BuNH2 adsorbed on Mo(110), with half a layer of O in threefold hollows (2×1) (molecular adsorption, coverage 0.89 nm⁻²) was studied in r2SCAN+rVV10, where its shortest bond from adsorbate N to surface Mo equals 2.34 Å, its largest change in C-N bond length on adsorption equals 0.030 Å, its largest change in C-C bond length on adsorption equals -0.016 Å and its largest change in C-H bond length on adsorption equals 0.011 Å.